DFT results

At the B3LYP-D4/C-PCM level, aqueous-phase Si–N bond scission by F⁻/NH4⁺ in the SiN_x model cluster Si(NH2)(OH)2-N(SiH3)2 (3 more waters included explicitly, 1 mol dm⁻³ etchant with its components already associated, proceeds associatively) (remark: this method missed its lab check; ωB97M-V's Si-N barriers are far below those from measured etch rates) shows a Gibbs free energy increase at 25 °C between the two points that define the ωB97M-V barrier of 52.4 kJ mol⁻¹.

At the DFT (LDA) level, baddeleyite-type (P21/c) HfO2 with Sr substituting 3.12% of the cations, dopant-compensating vacancies on 1.56% of the O sites and additional uncompensated vacancies on 1.56% of the O sites (unstressed, disorder represented by a single Hf31SrO62 quasirandom cell) (remark: not checked against measurements) shows a shortest cell edge in the pseudocubic setting of 5.050 Å, an intermediate edge length of the pseudocubic cell of 5.153 Å and a longest pseudocubic lattice constant of 5.212 Å.

At the PW6B95-D3(BJ)//ωB97X-D3(BJ) level, the reactant complex of the gas-phase protolysis Al(CH3CH(CH3)O)(CH3)2 + CH3CH2OH → Al(CH3CH2O)(CH3)2 + CH3CH(CH3)OH (singlet state) (remark: not checked against measurements) shows a ΔH(298 K) relative to separated reactants of -84.5 kJ mol⁻¹.

At the DFT-HSE06 level, a defect pair of Zr on the Al site and Zr on the Al site in corundum (alumina) (charge +1, spin 1/2, about D3 symmetry, nucleus: Al with 6 O at 1.83 to 2.01 Å, 3.51 Å from the atom with the most spin, mean of 6 alike) (remark: the isotropic part lacks core polarization) shows an a_iso(²⁷Al) of 2.19 MHz and an axial part b of the aluminum-27 hyperfine interaction (A∥ = A_iso + 2b) of 0.37 MHz.

At the rev-vdW-DF2 level, HCOOH* → COOH* + H* on Rh(211) precovered with 5.6 Cl/nm² (surface cell area 1.07 nm²) (remark: this method missed its lab check on clean surfaces' barriers; the barrier may be too high, as the path starts above the reactants' lowest state; any barrier to entering the layer is left out) shows an E_TS relative to the gas-phase reactant of 0.03 eV.

At the rev-vdW-DF2 level, CH2NC(CH3)NCH adsorbed on the Al/Ru-terminated RuAl(110) surface (remark: this method missed its lab check; some starts fell apart, so it may be short-lived) shows a formation energy referenced to gas-phase CH4, NH3 and H2 of 3.73 eV.

At the r2SCAN on HSE06 geometries level, C on O's site next to interstitial Cu in alpha-quartz SiO2 in P3221 (charge +2, spin 1/2, about C1 symmetry, nucleus: O with 2 Si at 1.68 to 1.69 Å and 1 Cu at 1.86 Å, 2.54 Å from the atom with the most spin) (remark: may be spin-contaminated; in a test radical the isotropic part was over 25% off the all-electron value) shows an isotropic part of the ¹⁷O hyperfine tensor of 10.7 MHz and an anisotropic ¹⁷O hyperfine coupling constant b (A∥ = a + 2b) of 3.57 MHz.

According to PBEsol (partly with r2SCAN force constants) + T-matrix and Boltzmann transport, Si on the O site in ZnInGaO4 (indium gallium zinc oxide) in R3m, rhombohedral (ordered supercell, O site with 1 Zn + 3 In neighbours, charge state +4, Si relaxed off-site (interstitial–vacancy-like), free-carrier scattering excluded, 1×10²⁰ defects cm⁻³, direction-averaged) (remark: the same calculation in r2SCAN missed its lab check on dopants that give free carriers; the real, disordered material conducts heat much less well; rough, as an atom is too loosely held to be harmonic) has a κ_L (300 K, defect mass perturbation only) of 22.7 W/(m K).

According to r2SCAN+rVV10//rev-vdW-DF2, the reaction Mo((CH3)3CN)2(NH3)* → Mo((CH3)3CN)2(NH2)* + H* on Mo/N-terminated β-Mo2N(001) (remark: this method puts whole depositions too far uphill; the program warned about an electronic state) has a reaction energy at infinite separation of the adsorbed species of -0.86 eV.

According to DFT-PBEsol, strontium and zirconium co-doped GaN, rocksalt phase, at 4.17% and 4.17% of the cation sites, respectively (unstressed, disorder represented by a single Ga44Sr2Zr2N48 quasirandom cell) (remark: the same calculation in r2SCAN+rVV10 missed its lab check) has a relative energy with respect to the wurtzite phase of 722.0 meV per formula unit.

At the harmonic transition-state theory on rev-vdW-DF2 level, the reaction Ir(MeCp)(chd)* → Ir(MeCp)* + chd* on Ir(111) precovered with 3.7 NH per nm² (1.61 nm² cell, chd: 1,3-cyclohexadiene) (remark: this method missed its lab check on clean surfaces' barriers; the layer has a lower arrangement that the search missed; the search may have missed a lower arrangement of the layer; the path may rise further; only an estimate, as no saddle converged; may be too fast, as any rise to the separated fragments isn't counted) shows a 200 °C forward rate constant, log10(k/s⁻¹) of 2.0, a 300 °C forward rate constant, log10(k/s⁻¹) of 3.9, a 400 °C forward rate constant, log10(k/s⁻¹) of 5.3 and a log10 of the probability of reaction per impinging gas molecule at 300 °C, provided the layer does not block it of -6.0.

At the DFT-r2SCAN level, N replacing O near the interface of an amorphous Al2O3 layer on amorphous InGaZn4O7 (a-InGaZn4O7 side, 6.4 Å from interface 1, local coordination 1 Ga + 1 In + 2 Zn) (remark: one site in one model; a metastable level in HSE06; the glass itself may hold the carrier; a nearby site is lower; a lower state of another sort isn't counted; includes a wider rearrangement of the stack; not converged with the cell's size; the same calculation in HSE06 missed its lab check) shows an E(+5/+4) − E_V, with E_V of amorphous InGaZn4O7 of 0.56 eV and an E(+5/+3) − E_V, with E_V of amorphous InGaZn4O7 of 0.27 eV.